Simulation summary

With PBEsol, we obtain for a (110) slab of Y5Cu4Ga (P4/mmm, tetragonal) (9.7 Å thick film) a density of states N(E) averaged over approximately EF ± 0.2 eV of 0.825 states/eV per atom.

With TM, we obtain for Ag substituting for Ru in RuAl2 (I4/mmm) (1 in 16) (remark: doubtful: it includes the strain energy of another functional's geometry) an energy of substitution of 2.57 eV.